Simulation summary

lanthanum palladium germanide (La₂PdGe₃) (No. 25) by r2SCAN → ε″ (interband, 3 eV) 14, ε″ (interband, 5 eV) 9.1
SrCa₂Zn₃ intermetallic (No. 123) by r2SCAN → ε″ (interband, 0.5 eV) 64, ε″ (interband, 0.75 eV) 24, ε″ (interband, 1 eV) 12, ε″ (interband, 1.25 eV) 7.2, ε″ (interband, 1.5 eV) 5.8, ε″ (interband, 2 eV) 11